Formula & System & Theory & Distance from the Ru atom to its nearest neighbour, Se (charge 0) [Å] \\
\hline
rocksalt lead monoselenide & ruthenium in an interstitial position (Ru$_{\mathrm{i}}$) & r2SCAN+rVV10 & 2.48 \\